Simulation summary

At the DFT (PBEsol) level, a (110)-oriented L10 PdNi surface (slab thickness = 7.5 Å) shows a density of states within about 0.2 eV of the Fermi energy of 1.689 states/eV per atom, a spin polarization near the Fermi level of -69.93 % and a maximum local spin moment of 0.842 μ_B.
At the PBEsol+D3 level, fluorite-type AuGa2 shows a density of states within about 0.2 eV of the Fermi energy of 0.304 states/eV per atom and an average Fermi velocity of 11.26 10⁵ m/s.